First-principles data

bare Ru(0001), reaction OctSH → C8H17S* + H* (by C-H scission; OctSH = 1-octanethiol), 1.57 nm² cell, gas at 10 Pa by transition-state theory on r2SCAN+rVV10 (remark: this method missed its lab check on sticking probabilities; crowded by its periodic images; with estimated vibrations) => log₁₀ of the Arrhenius prefactor for the surface reaction starting from the adsorbed state, in s⁻¹, at 250 °C 13.3, log10 of the rate constant from the adsorbed state in s⁻¹ at 250 °C 6.5
clean TiN(100), reaction SiMe3(NHSiMe3) → hmds* + H* (by N-H scission, with the H going to the surface's N; SiMe3(NHSiMe3) = hexamethyldisilazane), cell footprint 1.16 nm², gas pressure set to 10 Pa by transition-state theory on r2SCAN+rVV10 (remark: this method missed its lab check on sticking probabilities; with estimated vibrations) => log₁₀ of the Arrhenius prefactor for the surface reaction starting from the adsorbed state, in s⁻¹, at 250 °C 11.4, log10 of the rate constant from the adsorbed state in s⁻¹ at 250 °C 3.9
a-Al2O3 with an OH site density of 7.2 sites/nm², reaction O-[C3H9Si]* + HfCl4 → O-HfCl3* + [C3H9Si]Cl at a full inhibitor layer of (dimethylamino)trimethylsilane (bound by SiMe3(NMe2) + H* → SiC3H9* + C2H7N; 2.7 per nm²), cell footprint 1.11 nm², gas pressure set to 10 Pa by transition-state theory on r2SCAN+rVV10 (remark: not checked against measurements; one patch of a glass that a learned potential made; the slab has a lower form; with estimated vibrations) => log₁₀ of the Arrhenius prefactor for the surface reaction starting from the adsorbed state, in s⁻¹, at 250 °C 13.1, log10 of the rate constant from the adsorbed state in s⁻¹ at 250 °C 0.8
amorphous Si3N4 with 4.3 NH2 and 4.3 NH per 100 Å² of surface, reaction Ru(tmm)(CO)3 → Ru(tmm)(CO)2* + CO (Ru(tmm)(CO)3 = tricarbonyl(trimethylenemethane)ruthenium) at a full inhibitor layer of butyltrihydroxysilane (bound by Si(nBu)(OH)3 + NH2* → SiC4H11O3* + NH3; 3.4 per nm²), less one molecule per cell,, cell footprint 1.16 nm², gas pressure set to 10 Pa by transition-state theory on r2SCAN+rVV10 (remark: not checked against measurements; its edge-sharing tetrahedra may be unusually reactive; one patch of a glass that a learned potential made; the reference layer relaxed to a lower form; the slab has a lower form; with estimated vibrations) => log₁₀ of the Arrhenius prefactor for the surface reaction starting from the adsorbed state, in s⁻¹, at 250 °C 13.5, log10 of the rate constant from the adsorbed state in s⁻¹ at 250 °C -7.6
bare Mo(110) surface, reaction MoOF4 → MoF4* + O* at a full inhibitor layer of aniline (bound by aniline → C6H6N* + ½ H2; 2.6 per nm²), cell footprint 1.54 nm², gas pressure set to 10 Pa by transition-state theory on r2SCAN+rVV10 (remark: not checked against measurements; an unconfirmed saddle; each molecule is taken to wait as the bound ion; the adsorbed precursor is ionized, so this holds only at about one per cell; with estimated vibrations) => log₁₀ of the Arrhenius prefactor for the surface reaction starting from the adsorbed state, in s⁻¹, at 400 °C 12.0, log10 of the rate constant from the adsorbed state in s⁻¹ at 400 °C 3.7
amorphous HfO2 with 6.7 OH per nm², reaction Hf(NMe2)4 → HfC8H24N4(H)* (in which the surface's O-H bond parts, with what it took from the surface in brackets; Hf(NMe2)4 = tetrakis(dimethylamido)hafnium) at a full inhibitor layer of benzenethiol (bound by PhSH + OH* → C6H5S* + H2O; 4.2 per nm²), less one molecule per cell,, 1.19 nm² cell, gas at 10 Pa by transition-state theory on r2SCAN+rVV10 (remark: not checked against measurements; an unconfirmed saddle; one patch of a glass that a learned potential made; with estimated vibrations) => log₁₀ of the Arrhenius prefactor for the surface reaction starting from the adsorbed state, in s⁻¹, at 250 °C 9.2, log10 of the rate constant from the adsorbed state in s⁻¹ at 250 °C 9.3
methylated amorphous SiO2 (a model of SiOCH), with 2.8 Si-CH3 and 1.4 OH per nm², reaction CF3COOH → C2HO2F3(CH3)* (in which the surface's Si-C bond parts, with what it took from the surface in brackets), 1.45 nm² cell, gas at 10 Pa by transition-state theory on r2SCAN+rVV10 (remark: this method missed its lab check on sticking probabilities; one patch of a glass that a learned potential made; the slab may have a lower form; with estimated vibrations) => log₁₀ of the Arrhenius prefactor for the surface reaction starting from the adsorbed state, in s⁻¹, at 250 °C 12.2, log10 of the rate constant from the adsorbed state in s⁻¹ at 250 °C -13.7
bare W(110) surface, reaction [I]* + HfCp(NMe2)3 → NMe2* + [I]Hf(C5H5)(NMe2)2 (HfCp(NMe2)3 = (cyclopentadienyl)tris(dimethylamido)hafnium) at a full inhibitor layer of iodoethane (bound by EtI → C2H4* + I* + ½ H2; 2.7 per nm²), cell footprint 1.48 nm², gas pressure set to 10 Pa by transition-state theory on r2SCAN+rVV10 (remark: not checked against measurements; with estimated vibrations) => log₁₀ of the Arrhenius prefactor for the surface reaction starting from the adsorbed state, in s⁻¹, at 250 °C 8.2, log10 of the rate constant from the adsorbed state in s⁻¹ at 250 °C -7.9
bare Cu(111), reaction OctSH → SH* + C8H17* (OctSH = 1-octanethiol), 1.48 nm² cell, gas at 10 Pa by transition-state theory on r2SCAN+rVV10 (remark: this method missed its lab check on sticking probabilities; with estimated vibrations) => log₁₀ of the Arrhenius prefactor for the surface reaction starting from the adsorbed state, in s⁻¹, at 250 °C 13.4, log10 of the rate constant from the adsorbed state in s⁻¹ at 250 °C 4.4
monoclinic ZrO2(-111), hydroxylated (4.5 bridging OH per nm²), reaction [C6H6N]* + Ru(tmm)(CO)3 → [C6H6N]Ru(tmm)(CO)2* + CO (Ru(tmm)(CO)3 = tricarbonyl(trimethylenemethane)ruthenium) at a full inhibitor layer of aniline (bound by aniline + OH* → C6H6N* + H2O; 2.3 per nm²), less one molecule per cell,, cell footprint 1.33 nm², gas pressure set to 10 Pa by transition-state theory on r2SCAN+rVV10 (remark: not checked against measurements; an unconfirmed saddle; with estimated vibrations) => log₁₀ of the Arrhenius prefactor for the surface reaction starting from the adsorbed state, in s⁻¹, at 250 °C 13.1, log10 of the rate constant from the adsorbed state in s⁻¹ at 250 °C -7.0